{"compound": "Sc8Ni2Ru", "space_group": "C2/m, no. 12", "method": "DFT (r2SCAN)", "C44 [GPa]": 30.0, "C55 [GPa]": 26.0, "C66 [GPa]": 25.4, "C15 [GPa]": 0.4, "C25 [GPa]": 1.8, "C35 [GPa]": -5.7}
{"compound": "CaZnSn2", "space_group": "P4/mmm, no. 123", "method": "DFT (r2SCAN)", "C11 [GPa]": 70.9, "C12 [GPa]": 42.7, "C13 [GPa]": 35.1, "C33 [GPa]": 78.4, "C44 [GPa]": 20.1, "C66 [GPa]": 25.5}